Simulation summary

compound, space group, system, functional, remark, result
gaseous PbCl2, -, name: lead dichloride, binary-encounter-Bethe (BEB) theory on Hartree-Fock orbitals with an ωB97M-V threshold, "not checked against measurements; too low, as an outer core shell is left out", ionization rate constant Kiz for Maxwellian electrons at Te = 2 eV 2.7e-16 m³/s; ionization rate constant Kiz for Maxwellian electrons at Te = 3 eV 2.5e-15 m³/s; ionization rate constant Kiz for Maxwellian electrons at Te = 5 eV 1.6e-14 m³/s; ionization rate constant Kiz for Maxwellian electrons at Te = 10 eV 8.2e-14 m³/s
transition state of the gas-phase reaction Ru(C2H5)Cp(CO)2 + SiF(OSiH3)3 → RuCpF(CO)2 + Si(OSiH3)3(CH2CH3), -, singlet path; second reactant: a molecular model of a fluoride; surface modeled: silica, ωB97X-D3(BJ), -, breaking ruthenium–carbon bond distance 3.02 Å; Mayer bond order of the breaking Ru–C bond 0.14; breaking silicon–fluorine bond distance 1.83 Å; Mayer bond order of the breaking Si–F bond 0.61; d(Ru–F) of the forming bond 2.55 Å; Mayer bond index for the forming Ru-F bond 0.16
the reaction MoH2* → MoH* + H* on Si-terminated Mo5Si3(110), -, -, r2SCAN+rVV10//rev-vdW-DF2, this method puts whole depositions too far uphill, ΔE_rxn (species adsorbed separately) -0.09 eV
fluorinated α-phase Al₂O₃(0001) with 10.2 F per square nanometre, -, "reaction Al(py)* + pyridine(g) → Al(py)2* (py = pyridine) at a top Al atom (originally bonded to 3 F and 3 O), 1.37 nm² supercell with the surface rebuilt", RPBE//r2SCAN+rVV10, "not checked against measurements; a state may be metastable; the starting site has a lower form; the surface has many rebuilt forms, and lower ones may exist", reaction energy ΔE for taking up the ligand 0.43 eV
4H-SiC, P63mc, "interstitial Ta, 4H polytype, charge -1, atom: C with 4 Si at 1.86 to 2.03 Å and 1 Ta at 2.37 Å, 2.4 Å from the defect", PBEsol ΔSCF on r2SCAN geometries, such values missed their lab check, carbon 1s core-electron binding energy minus its value at the same site in the defect-free lattice -0.04 eV; C 1s core-level binding energy shift relative to the average over C sites in the perfect crystal -0.01 eV
melt-quenched amorphous InGaZnO₄ (quench rate 3 K/ps), -, "O atom (neighbours Zn at 1.92 Å (which has 4 O), Zn at 1.94 Å (4 O), Zn at 2.12 Å (4 O), In at 2.12 Å (5 O)), defect-free quenched configuration #4, spectral broadening 1 eV, measured ZnO peak used as the energy calibration standard", r2SCAN with half a core hole, not checked against measurements; a learned potential made the glass, oxygen K-shell absorption cross-section σ at the spectrum's only peak 1.28 Mb
pair of neutral Fe and Cd atoms in vacuum, -, "spin-polarized (unrestricted), lowest state found", scalar-relativistic r2SCAN, -, total spin squared ⟨S²⟩ at an interatomic distance of 1.3 Å 2.27; total spin squared ⟨S²⟩ at an interatomic distance of 1.4 Å 2.29; total spin squared ⟨S²⟩ at an interatomic distance of 1.5 Å 6.11; total spin squared ⟨S²⟩ at an interatomic distance of 1.6 Å 6.08; total spin squared ⟨S²⟩ at an interatomic distance of 1.8 Å 6.11; total spin squared ⟨S²⟩ at an interatomic distance of 2 Å 6.13
baddeleyite-type hafnium dioxide, -, "lanthanum-hydrogen pair (La_Hf–Hᵢ), total magnetic moment 1 μB for q = +1 and 0 μB for q = 0, metastable configuration at q = 0", HISS, "such barriers missed their lab check, and real ones can be far lower", "Eb,n (classical, CC diagram, q = +1 before capture) 1.65 eV"
H-passivated Si(100)-2×1 (one H on every dimer atom) after an uptake of 2.5 HCl/nm², -, "recoil ejection of Cl from the surface, chlorine at the very top of the slab, attached through 1 Cl–Si bond, recoiling perpendicularly outward, 0 K, 1.18 nm² cell", r2SCAN+rVV10 on r2SCAN geometries, the same calculation in r2SCAN missed its lab check on differences between elements' cohesive energies, energy to remove a neutral Cl atom to infinity without relaxation 4.59 eV
α-cristobalite SiO₂(101) with 4.9 F atoms per nm², -, "ligand transfer F* + In(CH3)3 → CH3* + InF(CH3)2, which hands CH3 to a top Si atom (originally bonded to 3 O and 1 F), surface unit cell of 1.63 nm²", ωB97M-V//r2SCAN+rVV10, r2SCAN+rVV10 missed its lab check on barriers, "activation barrier relative to the adsorbed state 0.91 eV; transition-state energy relative to the separated reactants 0.42 eV; Ea,rev (from the adsorbed products) 1.10 eV; overall activation energy with desorption included, taken as the largest climb from any state to a later one 0.91 eV"
amorphous In-Ga-Zn-O (In:Ga:Zn = 5:1:3), -, "In atom (with a share of the trapped electrons; neighbours O at 2.10, 2.17, 2.18, 2.41 and 2.41 Å; nearest metal In at 3.04 Å; 2.58 Å from the defect) at an O vacancy holding one H (charge -1; as H on metal; the missing O was bonded to 3 In and 1 Zn; nearest metals In at 1.7 Å, Zn at 2.1 Å, In at 2.5 Å, In at 2.6 Å and In at 3.4 Å)", HSE06 on r2SCAN geometries, "such values missed their lab check, which had only other elements; a learned potential made the glass; it may ionize in a larger cell; metals trap two of the electrons, and in HSE06 such forms are almost never as stable as charge +1", ¹¹⁵In quadrupolar coupling constant C_Q -209 MHz; asymmetry ηQ of the quadrupole coupling tensor 0.70
gas-phase reaction SnH3(vinyl) → SnH2 + C2H4, -, -, ωB97M-V//PBE0-D3(BJ), not checked against measurements, single-step barrier height in enthalpy at 298 K 233.7 kJ/mol; one-step activation free energy at 298 K and 1 bar 234 kJ/mol; one-step activation free energy at 500 K and 1 bar 234 kJ/mol; one-step activation free energy at 700 K and 1 bar 234 kJ/mol
an isolated pair of neutral I and Os atoms, -, "lowest electronic state found, relative to the separate atoms", scalar-relativistic CCSD(T), "not checked against measurements; lacks spin-orbit coupling, which matters here", pair potential V(r) at r = 2 Å 1.193 eV; pair potential V(r) at r = 2.2 Å -1.434 eV; pair potential V(r) at r = 2.4 Å -2.216 eV
reaction 3/2 Zn(C2H5)2(g) + RuOF4(g) → Ru(s) + 3/2 ZnF2(g) + 1/2 CF2O(g) + 5/2 C2H6(g) + 1/2 CO(g), -, -, ωB97M-V with measured sublimation enthalpies, this method missed its lab check, enthalpy change of the reaction at 298 K -7.32 eV
the reaction HCOOH* → HCO* + OH* on Co(0001), -, -, r2SCAN+rVV10//rev-vdW-DF2, not checked against measurements, ΔE_rxn (species adsorbed separately) -0.60 eV
*Ir(CH₂CHCH₂) → *Ir(CH₂CCH₂) + *H over Ir(211), -, -, rev-vdW-DF2, this method missed its lab check, activation energy (Ea) relative to the adsorbed reactant state 0.69 eV
gaseous SnMe2(OH)2, -, name: dihydroxodimethyltin, B2GP-PLYP-D3(BJ)//ωB97X-D3(BJ), not checked against measurements, vertical ionization energy 10.23 eV; adiabatic IP 9.59 eV; AEA 0.00 eV; VDE of the anion 1.54 eV
gas-phase reaction RuBr₂(CO)₄⁻ (weakly bound complex) → RuBr₂(CO)₃⁻ + CO, -, -, ωB97M-V//ωB97X-D3(BJ), not checked against measurements, E_diss at 0 K 0.11 eV
monolayer NbOBr₂ in the NbOI₂ structure, -, "biaxially strained by -2%, initialized in a polar state and then relaxed", r²SCAN, not checked against measurements; it has no polar well, lattice constant along the metal-oxygen chain axis 3.808 Å; lattice constant along the halogen-bridged axis 6.892 Å; thickness t between the top and bottom planes of atoms 4.24 Å; metal dimerization (long minus short metal-metal distance across the halogen bridges) 0.956 Å; 2D stress along the metal-oxygen chain axis (positive if tensile) -2.58 N/m; 2D stress along the halogen-bridged axis (positive if tensile) -1.61 N/m
amorphous In-Ga-Zn-O (In:Ga:Zn = 3:1:2), -, "In atom (bonded to 6 O at 2.14 to 2.24 Å), no defects, quench #2", r2SCAN with semicore states, "such values missed their lab check, which had only other elements; a learned potential made the glass", ¹¹⁵In quadrupolar coupling constant C_Q 160 MHz
clean Mo(110), -, "ordered monolayer of the thiol C12H26S (R-SH → RS* + ½ H2, R = dodecyl), molecular coverage 3.58 nm⁻², 1 per periodic cell", BEEF-vdW on rev-vdW-DF2 geometries, this kind of calculation missed its lab check; such changes were mostly too negative, Φ_coated − Φ_uncoated -1.46 eV
the reaction cyclo[CH2CH2CH2CH2CH2CH2CHCH]* → cyclo[CH2CH2CH2CHCH2CH2CHCH]* + H* on Cu(111), -, -, harmonic transition-state theory on RPBE//rev-vdW-DF2, "the reactant is unbound in this method, so this means little", log10 of the rate constant of the forward reaction in s⁻¹ at 200 °C -5.6; log10 of the rate constant of the forward reaction in s⁻¹ at 300 °C -2.3; log10 of the rate constant of the forward reaction in s⁻¹ at 400 °C -0.1
fcc Rh Σ3(111)[1-10] symmetric tilt GB (coherent twin) with N solute, -, 1.33 solute atoms/nm², GGA-PBEsol, the same calculation in r2SCAN missed its lab check; the solute's site lies off the boundary plane, "segregation energy at the most stable site, relative to the most stable site in bulk Rh (negative = bound) -0.01 eV"
titanium(III) nitride (TiN), No. 225, "nickel diffusion via vacancies, on the N sublattice, in a pair with one N vacancy", RPBE on r2SCAN geometries, not checked against measurements; activation energies built on it missed their lab check, "barrier to long-range 3D migration 2.45 eV; maximum saddle-point energy of the dopant-moving jumps, with the lowest dopant–vacancy pair as zero 1.32 eV"